Task: estimate the MN15 result for KSeO2F (space group P21/m) (+1.6% uniaxial strain along [100]).
Answer: calculated smallest direct gap 7.208 eV

Q: What does HSE12 give for Cd2SrO3 (space group P-3m1)?
A: The calculated band gap is 2.63 eV.

Task: estimate the DD-r2SCANH result for YAgSe₂ (space group P3̄m1).
Answer: calculated band gap 2.13 eV

Q: What does r2SCAN+D3(BJ)-ATM give for ordered Rb₀.₅K₀.₅NbO₃ (space group R3m)?
A: The volume is 13.2 Å³/atom.

Task: estimate the HSE06 result for TaRh (space group P4/mmm) (remark: doubtful: it includes the strain energy of another functional's geometry).
Answer: formation energy -0.62 eV/atom

Task: estimate the PET-OMAD-S (machine-learned potential) result for InGa₃Al₂N₆ (space group P4̄m2) (remark: without LO-TO splitting).
Answer: highest zone-center phonon frequency 756 cm-1

Task: estimate the vdW-DF3-opt2 result for CdSn (space group Pm-3m) (remark: doubtful).
Answer: mean Fermi velocity 12.17 10⁵ m/s

Q: What does PBEsol give for NbWRhAl (space group P4mm)?
A: The bulk modulus is 217 GPa.

Q: What does r2SCAN give for B19 TiPt (space group Pmma) (remark: without LO-TO splitting)?
A: The highest zone-center phonon frequency is 256 cm-1.

Q: What does r2SCAN+D3(BJ) give for La₄Sb₂S₃ (space group P3̄m1)?
A: The volume is 31.8 Å³/atom.

Task: estimate the revTPSS result for Ta3PtN (space group Pm-3m).
Answer: volume 14.7 Å³/atom

Task: estimate the PBEsol result for TaPt (space group Cmcm) (remark: without LO-TO splitting).
Answer: highest zone-center phonon frequency 194 cm-1

Task: estimate the mBEEF result for Sr₂Ca₄TeSe₅ (space group C2/m) (remark: doubtful: it includes the strain energy of another functional's geometry).
Answer: energy of mixing from SrCa2Te3 and SrCa2Se3 in the P-3m1 structure 11.74 meV/atom

Q: What does r2SCAN give for NaAlSe2 (space group C2)?
A: The mean electron effective mass is 0.37 m_e.

Q: What does HSE06 give for Na₂ThAs₂ (space group P3̄m1)?
A: The volume is 26.3 Å³/atom.

Q: What does MACE-MPA-0 (machine-learned potential) give for RuCoNiAl₃ (space group P4mm) (+2% (110) biaxial strain) (remark: without LO-TO splitting)?
A: The highest zone-center phonon frequency is 315 cm-1.